- Ag2SiS3 in No. 14: DD-r2SCANH with spin-orbit coupling excess of the least direct gap over the band gap by DD-r2SCANH 0.20 eV
- silicon monoselenide in No. 51: DD-r2SCANH with spin-orbit coupling excess of the least direct gap over the band gap by DD-r2SCANH 0.00 eV
- ordered Cd0.5Zn0.5SiAs2 in No. 82: DD-r2SCANH with spin-orbit coupling excess of the least direct gap over the band gap by DD-r2SCANH 0.00 eV
- Pb3SiO5 in No. 4: DD-r2SCANH with spin-orbit coupling excess of the least direct gap over the band gap by DD-r2SCANH 0.11 eV
- mercury indium telluride (HgIn2Te4) in No. 121: DD-r2SCANH with spin-orbit coupling excess of the least direct gap over the band gap by DD-r2SCANH 0.00 eV
- Bi4CdO8 in P-1: DD-r2SCANH with spin-orbit coupling excess of the least direct gap over the band gap by DD-r2SCANH 0.25 eV
- LiScO2 in I41/amd: DD-r2SCANH excess of the least direct gap over the band gap by DD-r2SCANH 0.02 eV
- half-Heusler ZrIrAs in F-43m: DD-r2SCANH with spin-orbit coupling excess of the least direct gap over the band gap by DD-r2SCANH 0.00 eV